amorphous In-Zn oxide (In:Zn = 2:1), O atom (bonded to 1 In and 2 Zn; to 1 In and 3 Zn without the defect; 2.39 Å from the defect) at an O vacancy holding two H (charge +2; as one H on metal and a hydroxyl; the missing O was bonded to 1 In and 2 Zn; nearest metals Zn at 1.7 Å, In at 2.1 Å, Zn at 2.5 Å, In at 3.4 Å and In at 3.5 Å) by LAK on r²SCAN geometries (remark: such values missed their lab check; a learned potential made the glass) -> ¹⁷O quadrupole coupling constant (C_Q) 3.39 MHz
amorphous In-Ga oxide (In:Ga = 1:5), O atom (bonded to 1 In and 2 Ga; 3.39 Å from the defect) (the higher in coupling of 2 such) at interstitial H (charge -1; as a hydroxyl; nearest metals Ga at 2.6 Å, Ga at 2.6 Å, Ga at 2.7 Å, Ga at 2.8 Å and Ga at 3.0 Å) by r2SCAN (remark: such values missed their lab check; a learned potential made the glass; metals trap two of the electrons, and in HSE06 such forms are almost never as stable as charge +1; includes a lasting rearrangement of the glass) -> ¹⁷O quadrupole coupling constant (C_Q) 4.40 MHz, ηQ 0.79